Computed values

* Ga2Ti, film, in (001) orientation,, thickness ≈ 12 Å: DFT (LDA) work function 4.32 eV
* Hf2WGa2 (P4/mbm), (100) surface, 6.9 Å film: DFT (LDA) work function 3.90 eV
* tetragonal Al3CuPd4(110) (P4/mmm), 10.7 Å thick: SCAN+rVV10 work function 4.90 eV
* monoclinic Ca3Pd4Sn2(010) (C2/m), 4.5 Å thick: vdW-DF2 work function 3.16 eV